DFT results

wurtzite AlN (P63mc), interstitial P, charge -1 / HSE / nearest-neighbor P–N distance: 1.71 Å / spring constant for stretching between phosphorus and the closest nitrogen atom: 23.9 eV/Å² / nearest-neighbor P–Al distance: 2.14 Å / spring constant for stretching between phosphorus and the closest aluminum atom: 17.0 eV/Å² / P–Al distance to the 2nd nearest Al atom: 2.15 Å / bond-stretching force constant between phosphorus and its 2nd closest aluminum atom: 15.3 eV/Å²
zinc-blende BN, P in an interstitial position, net charge +1 e / HSE / interatomic separation r(P-N) for the 2 N atoms closest to P: 1.67 Å / P–N bond-stretching force constant (2 nearest N neighbours): 20.1 eV/Å² / 3rd shortest P–N interatomic distance: 1.73 Å / P–N stretching force constant for the 3rd nearest N atom: 12.9 eV/Å² / separation between phosphorus and its 4th closest neighboring nitrogen atom: 1.86 Å / bond-stretching force constant k between P and its 4th closest N atom: 2.0 eV/Å²